GAM gives MgCd2ZnS4 [R3m] a B0 of 51 GPa. PET-MAD-S 1.6 (machine-learned potential) predicts that rhombohedral ordered Hg0.75Zn0.25Se0.5Te0.5 [No. 160] has a B0 of 44 GPa. HISS gives tetragonal GaMn2AgTe4 [No. 121] a B0 of 44 GPa. HSE06 hybrid DFT predicts that orthorhombic TiSiO4 [No. 30] has a B0 of 283 GPa.